Calculated properties

When a self-localized electron in BiCuW<sub>2</sub>O<sub>8</sub> (P-1) is calculated with r²SCAN, the trapping energy is 0.27 eV, the level below conduction band is 0.92 eV and the distortion energy is 0.65 eV.